{"formula": "CsH2AsO4", "sg": "P21", "xc": "PBE+D3(BJ)", "energy of formation [eV/atom]": -1.32}
{"formula": "TbCo2Ni3", "sg": "Cmmm", "case": "-1% biaxial strain in the (100) plane", "xc": "GGA-PBEsol", "volume [Å³/atom]": 12.8}
{"formula": "Sn3V2S2Se8", "sg": "#156", "xc": "vdW-DF-cx", "density of states within about 0.4 eV of the Fermi level [states/eV per atom]": 0.418, "spin polarisation near the Fermi level [%]": 72.30, "largest spin moment on one atom [μB]": 1.446}
{"formula": "InGaZnO4", "sg": "R3m", "case": "+1.5% biaxial strain in the (0001) plane, other dimensions held", "xc": "PBE+D3(BJ)", "mean electron mass [m_e]": 0.17, "experiment": "unstrained InGaZnO4 (amorphous): electron mass 0.34 m_e"}
{"formula": "ScB5N6", "sg": "#155", "xc": "DFT-LDA", "calculated band gap [eV]": 2.14}
{"formula": "Au", "sg": "#229", "xc": "revPBE", "density of states within about 0.2 eV of the Fermi level [states/eV per atom]": 0.298, "mean Fermi velocity [10⁵ m/s]": 13.58, "elastic constant C11 [GPa]": 115.3, "elastic constant C12 [GPa]": 124.4, "elastic constant C44 [GPa]": 48.91}
{"formula": "Cu6PbSb", "sg": "#123", "case": "in the unit cell of Ni6PbSb", "xc": "GGA-PBE", "density of states within about 0.2 eV of the Fermi level [states/eV per atom]": 0.268}
{"formula": "Li10CoSn3O12", "sg": "#5", "xc": "PBE+U", "energy of formation [eV/atom]": -2.10}
{"formula": "rutile TiO2", "sg": "#136", "case": "biaxial ε_∥ = -1.5%, (001) plane", "xc": "r²SCAN", "lowest optical phonon at the zone centre (negative if imaginary) [cm⁻¹]": 107.2}
{"formula": "ordered Na0.5Li0.5IrO2", "sg": "#10", "case": "biaxial ε_∥ = +2.4%, (010) plane", "xc": "GW (G₀W₀@PBE)", "calculated band gap [eV]": 2.41}
{"formula": "SrMg2", "sg": "#227", "xc": "r²SCAN", "density of states within about 0.4 eV of the Fermi level [states/eV per atom]": 0.694}
{"formula": "CoAgCu", "sg": "#44", "case": "under 1.5 GPa pressure", "xc": "GGA-PBEsol", "volume [Å³/atom]": 12.8}